| Compound | Symmetry | Method | Result |
|---|---|---|---|
| Zn7Ga12Al | R-3 | r²SCAN | V/N 17.6 Å3/atom |
| Cs2Au2Hg | C2/c | r²SCAN | zz component of the Cs electric-field-gradient tensor in its principal axis system 6.09 ×10²¹ V/m²; asymmetry parameter of the electric field gradient at Cs 0.75; magnitude of the Cs quadrupole coupling constant 0.505 MHz; highest zero-field quadrupole resonance frequency of the Cs nuclei 0.102 MHz |
| La3AgAu2 | P4/mmm | r²SCAN | plasma energy 4.91 eV; root mean square (RMS) electron velocity on the Fermi surface 5.88 ×10⁵ m/s; interconnect figure of merit ρλ 12.7 ×10⁻¹⁶ Ω m²; ωp,min 4.53 eV; ωp,max 5.08 eV; product of bulk resistivity and mean free path (ρ0λ) along the optimal axis 12.0 ×10⁻¹⁶ Ω m² |
| Sr2AgRuO6 | R3 | r²SCAN | dNN(Ru–O) 1.88 Å; dNN(Ag–O) 2.17 Å; dNN(Sr–O) 2.44 Å |